La4SnSe2S [I4/mmm]; PET-OMat-S (machine-learned potential); bulk modulus B 62 GPa
cotunnite-type lead bromide; PBEsol; bulk modulus B 23 GPa
monoclinic ordered In0.4Ga0.4Al0.2As0.8P0.2 [Cm, No. 8]; PBEsol; bulk modulus B 66 GPa
tetragonal ordered Cs2Te0.5Se0.5 [P4/mmm, No. 123]; PBEsol+D3(BJ)-ATM; bulk modulus B 14 GPa
orthorhombic Ru3Ni2 [Cmmm, No. 65]; PET-OMat-S (machine-learned potential); bulk modulus B 248 GPa
Zr2PdBi3 [P-4m2]; PBEsol; bulk modulus B 97 GPa
trigonal InGeS3 [P-31m, No. 162]; PET-MAD-S 1.6+D3(BJ) (machine-learned potential); bulk modulus B 57 GPa
trigonal BaIrAsO6 [P312, No. 149]; MACE-MPA-0+D3(BJ) (machine-learned potential); bulk modulus B 96 GPa
rhombohedral CaMgS2O8 [R-3, No. 148]; PET-MAD-S 1.6+D3(BJ) (machine-learned potential); bulk modulus B 78 GPa
Zn3Hg2Te5 [R3m]; Stillinger-Weber (force field); bulk modulus B 49 GPa
orthorhombic Pt3Zn5 [Cmmm, No. 65]; PBEsol; bulk modulus B 175 GPa
rhombohedral ordered InP0.2As0.2Sb0.6 [R3m, No. 160]; PET-OMat-S (machine-learned potential); bulk modulus B 42 GPa